{"compound": "4H-SiC", "space_group": "P63mc", "system": "P on Si's site next to Sc on Si's site, 4H polytype, charge +1, spin 1/2, on the quasi-cubic site of Si and the quasi-cubic site of Si, about C1 symmetry, nucleus: P with 4 C at 1.75 to 1.83 Å, part of the defect, 5.14 Å from the atom with the most spin", "method": "PBEsol on HSE06 geometries", "remark": "the isotropic part lacks core polarization; in a test radical the isotropic part was over 25% off the all-electron value", "³¹P isotropic hyperfine interaction a_iso [MHz]": 2.62, "anisotropic part of the ³¹P hyperfine tensor, (A∥ − a_iso)/2 [MHz]": 0.25}
{"compound": "O4SiZr", "space_group": "I41/amd, no. 141", "system": "P-N pair (PSi–NO), charge +1, spin 1/2, about Cs symmetry, nucleus: P with 3 O at 1.54 Å and 1 N at 1.63 Å, part of the defect, 1.63 Å from the atom with the most spin", "method": "DFT-HSE06", "remark": "the isotropic part lacks core polarization", "³¹P isotropic hyperfine interaction a_iso [MHz]": -87.2, "anisotropic part of the ³¹P hyperfine tensor, (A∥ − a_iso)/2 [MHz]": -2.12}
{"compound": "GaP", "system": "H-N pair (H_i–N_P), charge 0, spin 1/2, about C3v symmetry, nucleus: P with 4 Ga at 2.36 Å, 4.32 Å from the atom with the most spin, mean of 3 alike", "method": "r2SCAN on HSE06 geometries", "remark": "the isotropic part lacks core polarization", "³¹P isotropic hyperfine interaction a_iso [MHz]": -3.60, "anisotropic part of the ³¹P hyperfine tensor, (A∥ − a_iso)/2 [MHz]": 0.43}
{"compound": "zinc-blende InP", "space_group": "F-43m", "system": "Cd on In's site next to Cd on In's site, charge -1, spin 1/2, about C2v symmetry, nucleus: P with 4 In at 2.56 to 2.57 Å, 8.34 Å from the atom with the most spin, mean of 2 alike", "method": "DD-PBE0 on HSE06 geometries", "remark": "probably depends on the cell's size; the isotropic part lacks core polarization", "³¹P isotropic hyperfine interaction a_iso [MHz]": 6.02, "anisotropic part of the ³¹P hyperfine tensor, (A∥ − a_iso)/2 [MHz]": 10.4}